Calculations on an O atom (bonded to 4 Zn at 1.95 to 2.10 Å) in amorphous In-Zn mixed oxide with a molar In-to-Zn ratio of 1:2 (defect-free, melt-quenched sample 6) with r²SCAN with semicore states (remark: such values missed their lab check; a learned potential made the glass) yield a ¹⁷O C_Q of 1.97 MHz.
Calculations on SiH3CH3* dissociation to CH3* and SiH3* on Co–Si-terminated CoSi(100) with an adlayer of 20.5 Co atoms nm⁻² (surface cell area 1.17 nm²) with harmonic transition-state theory on optB88-vdW//rev-vdW-DF2 (remark: the same calculation in rev-vdW-DF2 missed its lab check on clean surfaces' barriers; the path may rise further; only an estimate, as no saddle converged; further bonds break past the saddle) yield a common logarithm of the reaction probability per molecule striking the surface from the gas at 300 °C of 0.0.
With r²SCAN ΔSCF on r²SCAN+rVV10 geometries, we obtain for a surface Hf atom (bonded to 5 O, and to Cl of the adsorbate; 1.9 Å below the adsorbate-free surface's top heavy atom) beside reacted HfCl4 (split into Cl3Hf (on Hf and O) and Cl (on Hf)) on bare a-HfO2 (coverage = 0.84/nm2) (remark: its lab check passed, but had no case like this; one small patch, and a learned potential made the glass; its calibration, in a metal, may not carry over; other products may be lower; less sure for a transition metal in a compound) a Hf 4f7/2 binding energy (referenced to the vacuum level of the adsorbate-free surface, calibrated to one measured line) of 21.62 eV.
Calculations on the reaction Co(NH3)2* + 2 Cl* → CoCl2(NH3)2(g) at the added Co atom (originally bonded to 4 Cl) on CoCl2(10-14) with one added CoCl2 unit (1.49 nm² cell) with ωB97M-V//r²SCAN+rVV10 (remark: not checked against measurements; another spin state is close in energy) yield an energy required for desorption of the etch product of 1.86 eV.